compound & case & functional & remark & zero-point correction to the solution energy at the most stable site (from Cl2 gas) [eV] \\
\hline
additional Cl atom in a-TaC & averaged over cells & r2SCAN & not checked against measurements; the glass itself settled at a site, which makes this unsure; a cell of the glass isn't fully settled; a most stable site has a host atom moved to another place, and a lower one may have been missed; a site's energy may be too low, if the glass itself settled; a learned potential made the glass & 0.03 \\